Computed values

Task: estimate the r2SCAN on HSE06 geometries result for the F_O-Al_Hf complex in orthorhombic HfO₂ in Pca2₁ (charge +1, spin 1/2, on the O site with 3 Hf at a mean 2.10 Å, about C1 symmetry, nucleus: Hf with 7 O at 2.01 to 2.30 Å, 2.3 Å from the atom with the most spin) (remark: a lower, rearranged state exists; the electron may be partly the host's own).
Answer: Voronoi atomic spin population ρ -0.007 electrons

Task: estimate the r2SCAN on HSE06 geometries result for the P_Si-La_Hf complex in tetragonal HfSiO₄ in I4₁/amd (charge +1, spin 1/2, about C2v symmetry, nucleus: Si with 4 O at 1.61 to 1.62 Å, 4.18 Å from the atom with the most spin, mean of 2 alike) (remark: not a gapped ground state in this method).
Answer: Voronoi atomic spin population ρ -0.003 electrons

Task: estimate the DD-PBE0 on HSE06 geometries result for the Ti_Zr-N_O complex in monoclinic ZrO₂ in P2₁/c (charge 0, spin 1/2, on the O site with 3 Zr at a mean 2.09 Å, about C1 symmetry, nucleus: Zr with 6 O at 2.05 to 2.25 Å and 1 N at 2.18 Å, 2.18 Å from the atom with the most spin) (remark: this charge is never the stable one).
Answer: Voronoi atomic spin population ρ 0.004 electrons

Q: What does DD-PBE0 on HSE06 geometries give for a Coᵢ center in diamond cubic Si in Fd3̄m (charge 0, spin 1/2, about D3d symmetry, nucleus: Si with 4 Si at 2.35 to 2.36 Å, 3.55 Å from the atom with the most spin, mean of 6 alike) (remark: not HSE06's ground state)?
A: The Voronoi atomic spin population ρ is 0.002 electrons.